Simulation summary

InGaZnO₄ (amorphous, low density, 4.75 g/cm³), Ga atom (neighbours O at 1.82, 1.84 and 1.84 Å; H at 1.62 Å; nearest metal Zn at 2.71 Å; 1.62 Å from the defect) at an O vacancy holding one H (charge 0; as H on metal; the missing O was bonded to 1 In, 1 Ga and 1 Zn; nearest metals In at 1.8 Å, Zn at 2.0 Å, Ga at 2.3 Å, In at 3.7 Å and Zn at 4.1 Å) by LAK on r2SCAN geometries (remark: not checked against measurements; a learned potential made the glass; the isotropic part lacks core polarization; this form is never the stable one in HSE06) -> isotropic ⁶⁹Ga hyperfine coupling 591 MHz, principal ⁶⁹Ga hyperfine value (smallest in size) 557 MHz, principal ⁶⁹Ga hyperfine value (middle in size) 558 MHz, principal ⁶⁹Ga hyperfine value (largest in size) 659 MHz
Ga₂O₃ in the amorphous state, Ga atom (neighbours O at 1.86, 1.87, 1.97 and 2.01 Å; H at 1.69 Å; nearest metal Ga at 2.94 Å; 1.69 Å from the defect) at an O vacancy holding one H (charge 0; as H on metal; the missing O was bonded to 3 Ga; nearest metals Ga at 1.6 Å, Ga at 2.0 Å, Ga at 2.1 Å, Ga at 3.3 Å and Ga at 3.4 Å) by LAK on r2SCAN geometries (remark: not checked against measurements; a learned potential made the glass; the isotropic part lacks core polarization; this form is never the stable one in HSE06) -> isotropic ⁶⁹Ga hyperfine coupling 747 MHz, principal ⁶⁹Ga hyperfine value (smallest in size) 716 MHz, principal ⁶⁹Ga hyperfine value (middle in size) 718 MHz, principal ⁶⁹Ga hyperfine value (largest in size) 807 MHz
amorphous GaZnO_x (Ga/Zn = 5/1), Ga atom (neighbours O at 1.82, 1.86, 1.90 and 1.99 Å; nearest metal Ga at 2.93 Å; 1.94 Å from the defect) at an O vacancy (charge +1; the missing O was bonded to 3 Ga; nearest metals Ga at 1.8 Å, Ga at 1.9 Å, Ga at 2.9 Å, Zn at 3.7 Å and Ga at 3.7 Å) by LAK on r2SCAN geometries (remark: not checked against measurements; a learned potential made the glass; the isotropic part lacks core polarization; this form is never the stable one in HSE06) -> isotropic ⁶⁹Ga hyperfine coupling 175 MHz, principal ⁶⁹Ga hyperfine value (smallest in size) 161 MHz, principal ⁶⁹Ga hyperfine value (middle in size) 163 MHz, principal ⁶⁹Ga hyperfine value (largest in size) 199 MHz